According to PET-OMat-S (machine-learned potential), Sc$_4$TiNbIn$_6$ (space group I4/mmm) has a cell volume per atom of 21.3 A^3/atom.

At the PBEsol level, AgZn2AlSe4 (space group I-42m) shows a lowest zone-centre optic mode frequency (negative when imaginary) of 44.41 cm^-1.

At the HSE06+D3(BJ) level, AlPSiS (space group P3m1) (lattice parameters set to AlAsSiS values) shows a calculated smallest direct gap of 2.686 eV.

At the r2SCAN level, In$_2$P$_3$N$_5$ (space group I$\bar{4}$m2) (at p = 2 GPa) shows a lowest zone-centre optic mode frequency (negative when imaginary) of -469.3 cm^-1.

According to PBEsol0, ordered Mg$_{0.5}$Cd$_{0.5}$O (space group R3m) has a calculated smallest direct gap of 2.781 eV.

At the LDA level, Sc2GeTe (space group P63/mmc) (+2.4% uniaxial strain along [11-20]) shows a density of electronic states g(E) within roughly 0.2 eV on either side of the Fermi level of 0.218 states/eV per atom.

According to PBEsol, Ca$_2$AgSi (space group Fm$\bar{3}$m) has a calculated electronic band gap of 0.00 eV.

According to LDA, ordered Zr$_2$Sn$_{0.5}$Ge$_{0.5}$ (space group Imma) has a density of electronic states g(E) within roughly 0.4 eV on either side of the Fermi level of 0.787 states/eV per atom.

At the evGW0@r²SCAN level, ordered BeSn$_{0.5}$Si$_{0.5}$As$_2$ (space group I$\bar{4}$) ((110) biaxial strain, ε = +1.6%) shows a calculated electronic band gap of 1.29 eV.

At the PBEsol level, Cd4HgS4Te (space group I-4m2) (remark: doubtful: the gap is so narrow that the bands may be inverted) shows a conduction-band effective mass of 0.05 m_e.

According to HSEsol, Pb$_4$CGe$_3$ (space group P$\bar{4}$m2) ((001) biaxial strain, ε = -3%) has a density of electronic states g(E) within roughly 0.2 eV on either side of the Fermi level of 0.173 states/eV per atom, a strain energy of 13.50 meV per atom and an average in-plane stress (σ$_{xx}$ + σ$_{yy}$)/2 (tensile > 0) of -2.676 GPa.

According to HSE06, TiNb2Ta2N5 (space group P3m1) has a calculated electronic band gap of 0.00 eV.

According to SevenNet-l3i5 (machine-learned potential), YPbO$_2$Cl (space group I4mm) has an E$_f$ of -2.28 eV/atom.

Measurements on GeSSe (α) find a density of 4 g/cm³. At the r2SCAN level, GeSSe (space group I212121) shows a cell length a of 5.719 Å, a lattice parameter b of 5.930 Å, a unit-cell parameter c of 9.286 Å, a ρ$_{calc}$ of 3.873 g cm⁻³ and an average nearest-neighbor distance of 2.280 Å.

At the r2SCAN level, Ba$_4$ZnAu (space group P4/mmm) shows a density of electronic states g(E) within roughly 0.4 eV on either side of the Fermi level of 1.246 states/eV per atom and a max. Γ phonon freq. (computed cell) of 100.9 cm^-1.

Experiment gives unstrained MgWO4 (P2/c) a static permittivity of 18 (298 K, component eps11, 5-500 kHz). According to PBEsol, wolframite-type magnesium wolframate (+3.38% [100]/[010] shear strain) has an ε$_s$ of 13.8.